Calculated properties

V3SnO8 (P2) (+2.25% biaxial strain in the (100) plane, other dimensions held) was studied in r2SCAN meta-GGA, where its mean distance to the nearest neighbour equals 1.880 Å, its shortest distance from V to its first shell of neighbours equals 1.825 Å and its longest distance from V to its first shell of neighbours equals 2.149 Å.

Fe2As2O7 (P21/c) (on the lattice of Fe2P2O7) was studied in DFT (PBEsol), where its mean distance to the nearest neighbour equals 1.740 Å and its mean distance from the As site to its 4 nearest neighbours equals 1.704 Å.

AcRuCoO6 (P312) (-3% biaxial strain in the (10-10) plane, other dimensions held) was studied in r2SCAN meta-GGA, where its mean distance to the nearest neighbour equals 1.921 Å, its shortest distance from Ru to its first shell of neighbours equals 1.906 Å and its longest distance from Ru to its first shell of neighbours equals 1.913 Å.

MgSn5O6 (P4mm) (+2% biaxial strain in the (001) plane, other dimensions held) was studied in r2SCAN+D3(BJ), where its mean distance to the nearest neighbour equals 2.177 Å, its shortest distance from Mg to its first shell of neighbours equals 1.987 Å and its longest distance from Mg to its first shell of neighbours equals 1.987 Å.

Within r2SCAN meta-GGA, NiAs-type MoN (+3.6% shear strain between [11-20] and [1-100]) is found to have a mean distance to the nearest neighbour of 2.170 Å, a shortest distance from N to its first shell of neighbours of 2.170 Å and a longest distance from N to its first shell of neighbours of 2.178 Å.

Within r2SCAN meta-GGA, La3In4Ge2 (C2/m) (+3% biaxial strain in the (001) plane, other dimensions held) is found to have a mean distance to the nearest neighbour of 2.907 Å, a shortest distance from In to its first shell of neighbours of 2.739 Å and a longest distance from In to its first shell of neighbours of 2.869 Å.

AgZnIn2 (R-3m) (+2.4% biaxial strain in the (0001) plane, other dimensions held) was studied in r2SCAN meta-GGA, where its mean distance to the nearest neighbour equals 2.931 Å, its shortest distance from Ag to its first shell of neighbours equals 2.954 Å and its longest distance from Ag to its first shell of neighbours equals 3.366 Å.

FeCoNi2 (I4/mmm) (+2.4% biaxial strain in the (001) plane, other dimensions held) was studied in r2SCAN meta-GGA, where its mean distance to the nearest neighbour equals 2.521 Å, its shortest distance from Ni to its first shell of neighbours equals 2.521 Å and its longest distance from Ni to its first shell of neighbours equals 2.527 Å.

Within r2SCAN meta-GGA, Ta5C6 (Cmmm) is found to have a mean distance to the nearest neighbour of 2.015 Å, a lattice constant a of 3.080 Å, a lattice constant c of 3.023 Å and a mean distance from the C site to its first shell of neighbours of 2.101 Å.

Within r2SCAN meta-GGA, Chevrel-phase Mo3S4 (+1.5% shear strain between [11-20] and [0001]) is found to have a mean distance to the nearest neighbour of 2.420 Å, a shortest distance from S to its first shell of neighbours of 2.411 Å and a longest distance from S to its first shell of neighbours of 2.454 Å.

Hf2CoAl4 (Cm) (on the lattice of Ti2CoAl4) was studied in r2SCAN meta-GGA, where its mean distance to the nearest neighbour equals 2.542 Å.

Within DFT (PBEsol), FeCu2 (P21/m) (+3% shear strain between [100] and [010]) (remark: not the ground state) is found to have a mean distance to the nearest neighbour of 2.485 Å, a shortest distance from Cu to its first shell of neighbours of 2.495 Å and a longest distance from Cu to its first shell of neighbours of 2.596 Å.

Within DFT (PBEsol), Co2CrGaO6 (R3) (+1.6% biaxial strain in the (0001) plane, other dimensions held) is found to have a mean distance to the nearest neighbour of 1.930 Å, a shortest distance from Cr to its first shell of neighbours of 1.951 Å and a longest distance from Cr to its first shell of neighbours of 1.975 Å.

Sr2Co4CuSb3 (P-4m2) (on the lattice of Sr2Rh4CuSb3) was studied in r2SCAN meta-GGA, where its mean distance to the nearest neighbour equals 2.751 Å and its mean distance from the Co site to its first shell of neighbours equals 2.600 Å.

TiCr2VC2 (P63/mmc) (on the lattice of TiCr2AlC2) was studied in DFT (PBEsol), where its mean distance to the nearest neighbour equals 2.094 Å and its mean distance from the V site to its 12 nearest neighbours equals 2.772 Å.

CoPdAs (P4/nmm) (on the lattice of CoCuAs) was studied in r2SCAN meta-GGA, where its mean distance to the nearest neighbour equals 2.292 Å and its mean distance from the Pd site to its 9 nearest neighbours equals 2.692 Å.

Y2SeO6 (I-42m) (on the lattice of Y2SO6) was studied in HSE06 hybrid DFT, where its mean distance to the nearest neighbour equals 1.884 Å and its mean distance from the Se site to its 4 nearest neighbours equals 1.614 Å.

Within r2SCAN meta-GGA, a 2D form of Cs2O is found to have a mean distance to the nearest neighbour of 2.860 Å, a height between the outermost atoms of 3.043 Å, a lattice constant a of 4.194 Å and a mean distance from the Cs site to its 3 nearest neighbours of 2.860 Å.

Within HSE06 hybrid DFT, Ba3SSe2 (Immm) (+4.5% shear strain between [001] and [100]) is found to have a mean distance to the nearest neighbour of 3.182 Å, a shortest distance from Se to its first shell of neighbours of 3.217 Å and a longest distance from Se to its first shell of neighbours of 3.399 Å.

Within r2SCAN meta-GGA, body-centered cubic Sr (+1.5% biaxial strain in the (111) plane, other dimensions held) is found to have a mean distance to the nearest neighbour of 4.167 Å, a shortest distance from Sr to its first shell of neighbours of 4.167 Å and a longest distance from Sr to its first shell of neighbours of 4.223 Å.

Within DFT (PBEsol), SrCuCrS3 (Cmcm) (spins up-up-down) is found to have a mean distance to the nearest neighbour of 2.402 Å.

Within r2SCAN meta-GGA, CsCoC4O4 (I-4) (-1.5% biaxial strain in the (001) plane, other dimensions held) is found to have a mean distance to the nearest neighbour of 1.421 Å, a shortest distance from Co to its first shell of neighbours of 1.737 Å and a longest distance from Co to its first shell of neighbours of 1.737 Å.

Within r2SCAN meta-GGA, Pb2GeO4 (Pnma) (on the lattice of Pb2SiO4) is found to have a mean distance to the nearest neighbour of 1.917 Å and a mean distance from the Ge site to its 4 nearest neighbours of 1.755 Å.

FeRh2Al (P4/mmm) (on the lattice of FeRh2In) was studied in DFT (PBEsol), where its mean distance to the nearest neighbour equals 2.666 Å and its mean distance from the Al site to its 14 nearest neighbours equals 2.842 Å.

Within r2SCAN meta-GGA, Ni3Pt9Al4 (Amm2) (on the lattice of Pd3Pt9Al4) is found to have a mean distance to the nearest neighbour of 2.603 Å and a mean distance from the Ni site to its first shell of neighbours of 2.753 Å.

MnCo2Pt8 (C2/m) (-3% biaxial strain in the (100) plane, other dimensions held) was studied in DFT (PBEsol), where its mean distance to the nearest neighbour equals 2.593 Å, its shortest distance from Mn to its first shell of neighbours equals 2.632 Å and its longest distance from Mn to its first shell of neighbours equals 2.705 Å.

MgCdZn4O6 (P3) (+3% biaxial strain in the (0001) plane, other dimensions held) was studied in HSE06 hybrid DFT, where its mean distance to the nearest neighbour equals 2.028 Å, its shortest distance from O to its first shell of neighbours equals 1.988 Å and its longest distance from O to its first shell of neighbours equals 2.282 Å.

CdGeTeO6 (P-31m) (-1.5% biaxial strain in the (0001) plane, other dimensions held) was studied in r2SCAN+D3(BJ), where its mean distance to the nearest neighbour equals 1.939 Å, its shortest distance from Ge to its first shell of neighbours equals 1.896 Å and its longest distance from Ge to its first shell of neighbours equals 1.896 Å.

Within DFT (PBEsol), a 2D form of As4S3Te3 (+1.5% biaxial strain in its plane) is found to have a mean distance to the nearest neighbour of 2.536 Å, a height between the outermost atoms of 6.648 Å, a shortest distance from As to its first shell of neighbours of 2.331 Å and a longest distance from As to its first shell of neighbours of 3.261 Å.

Within r2SCAN meta-GGA, Hf2VC2N (Imm2) (on the lattice of Hf2NbC2N) is found to have a mean distance to the nearest neighbour of 2.225 Å and a mean distance from the V site to its 6 nearest neighbours of 2.264 Å.

Within HSE06 hybrid DFT, Rb5AgO2Se (P4/mmm) (on the lattice of Rb5AgO2Te) is found to have a mean distance to the nearest neighbour of 2.674 Å and a mean distance from the Se site to its 12 nearest neighbours of 3.816 Å.

Within r2SCAN meta-GGA, SrPbHfNbO6 (P4/nmm) (on the lattice of BaPbHfNbO6) is found to have a mean distance to the nearest neighbour of 2.205 Å and a mean distance from the Sr site to its 12 nearest neighbours of 2.881 Å.